Simulation summary

| compound | system | functional | remark | log10 of the rate of crossing the barrier in s⁻¹ (from the gas at 1 Torr, per free site, 25 °C) | log10 of the rate of crossing the barrier in s⁻¹ (from the gas at 1 Torr, per free site, 250 °C) | log10 of the rate of crossing the barrier in s⁻¹ (from the gas at 1 Torr, per free site, 600 °C) | log10 of the rate constant of crossing the barrier in s⁻¹ (from the adsorbed state, 25 °C) | log10 of the rate constant of crossing the barrier in s⁻¹ (from the adsorbed state, 250 °C) | log10 of the rate constant of crossing the barrier in s⁻¹ (from the adsorbed state, 600 °C) |
|---|---|---|---|---|---|---|---|---|---|
| α-SiO2 (cristobalite) (101) functionalized with 4.9 OCH3 groups per nm² | etch step (*O)3Si(OCH3) + H2O(g) → (*O)2Si(OCH3)(OH) + *OH (H2O breaking the Si-O back bond), 1.63 nm² cell | transition-state theory on r2SCAN+rVV10 | this method missed its lab check on barriers | -18.8 | -10.0 | -5.2 | -15.8 | -4.0 | 2.2 |